Simulation summary

Q: What does rMS-RPBEl give for a Cd-on-Pd substitution in MgPd3Au3 intermetallic [P6_3/m] (1 in 12)?
A: The DOS within ~0.4 eV of EF is 0.363 states/eV per atom.

Task: estimate the LAK result for La substituting for Y in YGe2TaO8 [I-4m2] (1 in 4).
Answer: computed maximum bandgap in the neighbourhood of the Fermi energy 4.096 eV and computed occupied-unoccupied gap 4.096 eV

Q: What does MACE-MPA-0 (machine-learned potential) give for potassium sulfhydrate (KHS) [R3m]?
A: The atomic volume is 24.7 Å³ per atom.

Task: estimate the r2SCAN result for Na substituting for Ca in CaCu2Zn3 [P6/mmm] (1 in 6).
Answer: DOS within ~0.4 eV of EF 0.412 states/eV per atom

Q: What does PBEsol+SOC give for the (010) surface of Ce2Ni2Sn intermetallic [Immm] (11.5 Å film)?
A: The work function φ is 4.02 eV.

Q: What does SevenNet-l3i5 (machine-learned potential) give for a neutral Ge-on-vanadium antisite in titanium vanadium germanide (Ti2VGe2) [P4/mbm] (30-atom cell, from the pure elements)?
A: The E_form is 1.01 eV.

Task: estimate the r2SCAN result for a neutral S interstitial in In3GaS4Te2 [Cm] (30-atom cell, from the pure elements).
Answer: E_form 0.12 eV

Task: estimate the mTASK result for a neutral vacant Br site in actinium oxybromide (AcOBr) [P4/nmm] (24-atom cell).
Answer: computed maximum bandgap in the neighbourhood of the Fermi energy 3.635 eV and computed occupied-unoccupied gap 2.508 eV

Q: What does r2SCAN+rVV10 give for tantalum tungsten molybdenum sulfide (TaWMo2S8) [Pm]?
A: The DOS within ~0.4 eV of EF is 0.227 states/eV per atom.

Q: What does HSE06 give for FeCu4Se3S [Cm]?
A: The total magnetic moment per atom is 0.44 μB/atom.

Q: What does GAM give for Zr4NiGa intermetallic [I422]?
A: The DOS within ~0.4 eV of EF is 1.181 states/eV per atom.

Task: estimate the AM05 result for W substituting for Pt (site 1 of 2) in Pt3Al [I4/mcm] (16.7% W).
Answer: DOS within ~0.4 eV of EF 0.857 states/eV per atom

Q: What does PBEsol give for a neutral vacant Pd site in cerium palladium antimonide (CePdSb2) [P4/nmm] (32-atom cell, from the pure elements)?
A: The E_form is 1.00 eV.

Q: What does HSE06 give for the (010) surface of yttrium iridium boride (YIr2B2) [Fddd] (4.6 Å film)?
A: The DOS within ~0.2 eV of EF is 0.535 states/eV per atom.

Q: What does r2SCAN+D3(BJ)-ATM give for a sheet of germanium diarsenide (GeAs2)?
A: The conduction band minimum below the vacuum level is 3.88 eV.

Task: estimate the r2SCAN result for Sn5As4P (110) [I4/mmm] (11.3 Å film).
Answer: average nearest-neighbor distance ⟨dNN⟩ 2.749 Å, slab thickness between the outermost nuclei 9.050 Å and separation of the closest pair of atoms 2.640 Å

Task: estimate the HSE06 result for a neutral vacant O site (site 3 of 3) in scandium oxide (Sc6O5) [C2/m] (33-atom cell).
Answer: DOS within ~0.4 eV of EF 0.379 states/eV per atom

Q: What does HSE06 give for Ca4Sb2N [I4/mmm]?
A: The computed energy gap is 0.00 eV.

Task: estimate the HISS result for a (110) film of Ti2MoMn3 (about 8 Å thick, with Re for the outermost Mn).
Answer: work function φ 5.06 eV

Q: What does r2SCAN give for a neutral Sr-on-Pt antisite (site 1 of 3) in Sr2Pt4Zn3In intermetallic [P-4m2] (30-atom cell)?
A: The mean radial displacement of the defect's first coordination shell (positive outward) is 0.268 Å and the maximum host-atom displacement Δr_max is 0.268 Å.

Q: What does SG4 give for the (11-20) surface of lanthanum palladium phosphide (LaPdP) [P6_3/mmc] (4.2 Å film)?
A: The computed energy gap is 0.56 eV.

Task: estimate the TM result for a Ti-on-In substitution in InAl4BAs6 [P3m1] (1 in 4) (remark: doubtful: it includes the strain energy of another functional's geometry).
Answer: substitution energy E_sub -0.36 eV

Q: What does r2SCAN+D3(BJ) give for a neutral native Sn interstitial in zirconium titanium tin sulfide (ZrTi2SnS8) [P2/m] (24-atom cell)?
A: The maximum host-atom displacement Δr_max is 0.381 Å.

Q: What does N12 give for SiGeS2Se2 [P21] (remark: doubtful)?
A: The hole effective mass (harmonic mean over directions) is 1.974 m₀.